First-principles data

cubic perovskite SrNbO3, uniaxially strained by -1.5% along [110]
functional: DFT-LDA
average DOS within approximately ±0.2 eV of the Fermi level: 0.225 states/eV per atom
elastic strain energy: 1.685 meV atom⁻¹
tension-positive uniaxial stress: -2.950 GPa

Au3Ag3Sn2 in P-6m2
functional: AM05
remark: doubtful: it includes the strain energy of another functional's geometry
E_f: -0.1 eV/atom

InGaSSe in P-6m2, at a pressure of 6 GPa
functional: MACE-MPA-0+D3(BJ) (machine-learned potential)
remark: without LO-TO splitting
highest phonon wavenumber at q = 0 (without LO–TO splitting): 339 1/cm

LiZnF3 in Pnma
functional: MS2
calculated electronic band gap: 4.2 eV